We ran DFT-PBEsol on a platinum dopant on a ruthenium site in RuIr$_2$Co (I$\bar{4}$m2) (x_Pt = 20%) and found that its DOS near E$_F$ (about ±0.4 eV) is 1.233 states/eV per atom.